Simulation summary

crystal	space group	method	remark	mixing energy relative to SiSe₂F₅ and SiS₂F₅ in the C2/m structure [meV per atom]
monoclinic SiSeSF₅	Cm	HSE06+D3(BJ)	doubtful: the cell and its end members may not have kept one structure	-8.565